Simulation summary

We ran ωB97M-V/SMD//B3LYP-D4 on the solute Si(OH)$_{3}$-Ge(GeH$_{3}$)$_{3}$ in liquid H2O (bond at the dash intact, prior to any attack) and found that its Wiberg bond index (WBI) for the Si-Ge bond to the departing group is 0.87, its IAO charge on the central Si atom is 1.62 e, its IAO charge q(Ge) of the leaving atom is -0.26 e, its energy of the highest occupied molecular orbital is -9.220 eV and its LUMO energy (may be a diffuse state) is 0.822 eV.